{"compound": "transition state in the aqueous oxidation of the Ge-H bond of GeH3-H by H2O2 with HF", "system": "3 further explicit waters, etchant at 1 mol/L, its parts already together, one-step oxidation; at this point: Ge-O forms, H-O forms, Ge-H breaks and O-O breaks", "method": "B3LYP-D4/C-PCM", "d(Ge–H) for the bond to the leaving group [angstrom]": 1.645, "magnitude of the imaginary frequency ν‡ [cm⁻¹]": 973, "incipient Ge–O bond length [angstrom]": 2.955, "attack angle relative to the bond to the leaving group [°]": 10}